r2SCAN+rVV10 predicts that the reaction Mo(PhEt)2 → C16H19Mo* + H* (by C-H scission; Mo(PhEt)2 = bis(ethylbenzene)molybdenum) on amorphous MoO3 with 4.1 OH/nm² (model of the native oxide on Mo) (1.46 nm² cell) (remark: one patch of a glass that a learned potential made) has a length of the new H-O bond in the product of 0.96 Å and a length of the new C-Mo bond in the product of 2.18 Å.
r2SCAN+rVV10 predicts that the reaction Ru(PhEt)(Et-chd) → C16H21Ru* + H* (by C-H scission; Ru(PhEt)(Et-chd) = (1-ethyl-1,4-cyclohexadiene)(ethylbenzene)ruthenium) on H/O/TiN(111) with a full O layer on the next-layer N sites and an H:O ratio of 1:3, H sitting on O (0.93 nm² cell) has a length of the new H-O bond in the product of 0.97 Å and a length of the new C-O bond in the product of 1.40 Å.
r2SCAN+rVV10 gives the reaction C2H5O* → C2H4 + OH* at a full inhibitor layer of ethanol (bound by EtOH → C2H5O* + ½ H2; 5.9 per nm²) on bare Mo(110) (1.54 nm² cell) (remark: the reference surface relaxed to a lower form) a length of the new H-O bond in the product of 0.96 Å.
r2SCAN+rVV10 gives the reaction RuO3(OH)* + H2 → (RuO3(OH)·H2)* (with its H-H bond parted) on disordered RuO2 layer on Ru(0001), with 3.8 OH per nm² (a model of ruthenium's native oxide), carrying the product of O-H* + RuO4 → O-RuO3(OH)* (1.57 nm² cell) (remark: one patch of a glass that a learned potential made; the reference surface relaxed to a lower form; the surface rearranged as it relaxed) a length of the new H-O bond in the product (shorter of two) of 0.97 Å and a length of the new H-O bond in the product (longer of two) of 0.97 Å.